| Compound | Symmetry | Theory | Result |
|---|---|---|---|
| Cs2KYI6 | Fm-3m | HSE06 | computed E<sub>g</sub>^dir 4.30 eV |
| PbCs<sub>2</sub>O<sub>3</sub> | Cmcm, orthorhombic | HSE06 | computed E<sub>g</sub>^dir 2.93 eV; computed band gap including spin-orbit coupling 2.93 eV; crystallographic density D<sub>x</sub> 6.36 g cm⁻³; energy relative to the most stable decomposition products -39 meV atom⁻¹ |
| Ba<sub>2</sub>SbI | R-3m, rhombohedral | HSE06 | computed E<sub>g</sub>^dir 1.60 eV |
| KZnAs | P63/mmc | r2SCAN+rVV10 | computed E<sub>g</sub>^dir 0.88 eV |